DFT results

When GaN (wurtzite, P63mc) is measured, the thermal conductivity is 225 W/(m K) (300 K). At the PET-OMAD-S (machine-learned potential) level, rock-salt GaN [Fm-3m] shows an isotropic average of the lattice thermal conductivity tensor at 300 K of 10.54 W/mK and a κl,avg (300 K, no isotope scattering) of 10.60 W/mK.